Simulation summary

Ga3SbN2 (Cmc21) / PET-OMAD-S (machine-learned potential) / GaN–GaSb mixing energy (P63mc endmembers as reference): 274.6 meV/atom